Simulation summary

| formula | symmetry | case | method | remark | result |
|---|---|---|---|---|---|
| α′-Ag3In | #221 | Si substitutional on In (SiIn), 1 in 8 | DFT-r2SCAN | doubtful | density of states N(E) averaged over approximately E_F ± 0.4 eV 0.313 states/eV per atom |
| Ge2SSe | P3m1 | - | rVV10 | - | density of states N(E) averaged over approximately E_F ± 0.4 eV 0.059 states/eV per atom |
| C2FeMgO6 | #148 | Al substitutional on Fe (AlFe), 1 in 4 | AM05 | - | density of states N(E) averaged over approximately E_F ± 0.4 eV 0.305 states/eV per atom; spin polarisation of the electronic states near the Fermi level -100 %; net spin magnetic moment per cell 11 Bohr magnetons; largest atomic spin magnetic moment 3.359 Bohr magnetons |
| Ag2Ba2Sr | #127 | neutral Ba on the Sr site (BaSr), 30-atom cell | DFT-HSE06 | - | density of states N(E) averaged over approximately E_F ± 0.4 eV 0.645 states/eV per atom |